DFT results

| formula | system | functional | remark | result |
|---|---|---|---|---|
| clean C54-TiSi₂(001) | surface Ti atom (bonded to 8 Si, and to O of the adsorbate; 0.1 Å above the adsorbate-free surface's top heavy atom; one of 2 alike) beside intact adsorbed MoO2Cl2, coverage 0.64 per nm² | r2SCAN on r2SCAN+rVV10 geometries | the thin slab distorts; the surface is metastable, as it has a lower form; partly dissociated, with a bond stretched by over 18%; at best metastable, as a reacted form is lower | Bader atomic charge q(Ti) in the electronic ground state 1.47 e; net Bader charge of the core-ionized titanium atom, core-hole charge included 1.07 e; full span of initial-state Ti 2p3/2 XPS shifts within the set of like atoms (highest − lowest) 0.24 eV |
| bare TiN(100) | surface Ti atom (bonded to 5 N, and to O of the adsorbate; 0.1 Å below the adsorbate-free surface's top heavy atom; one of 4 alike) beside intact adsorbed Mo(CO)6, coverage 0.86 per nm² | r2SCAN on r2SCAN+rVV10 geometries | - | Bader atomic charge q(Ti) in the electronic ground state 1.88 e; net Bader charge of the core-ionized titanium atom, core-hole charge included 1.50 e; full span of initial-state Ti 2p3/2 XPS shifts within the set of like atoms (highest − lowest) 0.08 eV |
| amorphous HfO₂ layer between (001)-oriented TiN electrodes with an additional 5.2 oxygen atoms per square nanometre | Ti atom (bonded to 5 N at 1.96 to 2.13 Å and 1 O at 2.24 Å; bonded to the added O; 2.0 Å into the electrode from the electrode's outer plane) at O on N's site (4.3 Å into the electrode from the electrode's outer plane) in a stack | r²SCAN | one small model of the interface; the stack has a lower, rebuilt form | net atomic charge of Ti from Bader analysis of the ground state 1.94 e |